DFT results

- Si substituting for Al at the Σ5 (310)[001] symmetric tilt grain boundary in θ-CuAl2, solute coverage 1.1 atoms/nm²: r²SCAN (remark: not checked against measurements; may include another fault beside the boundary) segregation energy from the same sort of site in bulk CuAl2 (negative if bound) (most stable site) -0.22 eV